First-principles data

Ga6Al2Se5S3 (P3m1); HSE06+D3; mean electron mass: 0.66 m_e
In₂Al₄P₅Sb (P3m1, no. 156); PBEsol (remark: doubtful: the gap is so narrow that the bands may be inverted); mean electron mass: 0.36 m_e